DFT results

Crystal; Space group; System; Theory; Result
Mn3Pd4In; Pmma, orthorhombic; (100) surface plane; r2SCAN; work function 4.5 eV
Al2As3F15; P31m, trigonal; -; r2SCAN; volume 18 Å³/atom
Na3BO3; P2_1/c, monoclinic; -; r2SCAN; bulk modulus 57 GPa
Li2CrNb2S6; P-3m1, trigonal; -; r²SCAN+rVV10; "gain of a non-collinear order over the lowest collinear one 0.0 meV per magnetic atom; gain of a non-collinear order with the crystal held 4.7 meV per magnetic atom; gain of a non-coplanar order over the lowest flat or collinear one 0.0 meV per magnetic atom; gain of the lowest order found, collinear or not, over the try's own 0.0 meV per magnetic atom; net moment per magnetic atom with spins free to turn 0.00 μB; magnetisation with spins free to turn 0.00 T"